Ba₃SrSn₄O₁₂ (Pmm2) by AM05 (remark: doubtful: it includes the strain energy of another functional's geometry) -> energy of mixing from SrSnO3 and BaSnO3 in the Imma structure 6.206 meV/atom
BaSr₃Sn₄O₁₂ (Pmm2) by AM05 (remark: doubtful: it includes the strain energy of another functional's geometry) -> energy of mixing from SrSnO3 and BaSnO3 in the Imma structure 5.969 meV/atom